Computed values

Cd2O5Si (No. 44) was studied in r2SCAN, where its crystallographic density D_x equals 4.15 g/cc, its E_hull (compound itself excluded from the hull) equals 147 meV/atom and its cohesive energy equals 4.30 eV per atom.
GaLiS4Zn2 (No. 121) was studied in r2SCAN, where its modulus of rigidity (G) equals 30 GPa and its modulus of elasticity in tension equals 78 GPa.